Calculated properties

ZrTiNi2Si2 (R3m) (on the lattice of ZrTiPt2Si2) was studied in hybrid DFT (HSE06), where its calculated E<sub>g</sub> equals 0.77 eV.

monoclinic C<sub>4</sub>H<sub>8</sub>N<sub>2</sub>O<sub>4</sub> (C2/m, #12) (at 2 GPa) was studied in MN15-L, where its calculated E<sub>g</sub> equals 3.41 eV.

Within DFT (r2SCAN), monoclinic In<sub>2</sub>B<sub>2</sub>PAs<sub>3</sub> (Cm, #8) ((010) biaxial strain, ε<sub>∥</sub> = +1.5%, ε<sub>⊥</sub> = 0) (remark: doubtful: the gap is so narrow that the bands may be crossed or inverted) is found to have a calculated E<sub>g</sub> of 0.03 eV.

HfZrSe2Te2 (Cm) was studied in r2SCAN-L, where its calculated E<sub>g</sub> equals 0.00 eV.

Within hybrid DFT (HSE06), Mg2Sn2S3Se (R-3m) is found to have a calculated E<sub>g</sub> of 0.28 eV.

Within hybrid DFT (HSE06), ordered Mg0.5Zn0.5Te0.125S0.125Se0.75 (Cm) is found to have a calculated E<sub>g</sub> of 2.35 eV.

rhombohedral Sn<sub>4</sub>Si<sub>3</sub> (R3m, #160) (+1% (0001) biaxial strain) was studied in DFT-LDA, where its calculated E<sub>g</sub> equals 0.00 eV.

MgLaPtIn3 (Pmma) (-4.5% biaxial strain in the (001) plane) was studied in DFT (PBEsol), where its calculated E<sub>g</sub> equals 0.00 eV.